* GeSi₅C₂ (space group P3m1, trigonal), (112̄0) facet, t_film = 6.7 Å: HSEsol (remark: doubtful: this k-mesh is coarse for a metal) electron affinity χ 4.45 eV
* YMo₃WCu₃O₁₂ (space group R3̄, rhombohedral): DFT (r2SCAN) N(E) within ~0.4 eV of EF 0.491 states/eV per atom, mixing energy relative to YW₄Cu₃O₁₂ and YMo₄Cu₃O₁₂ in the Im3̄ structure -10.05 meV atom⁻¹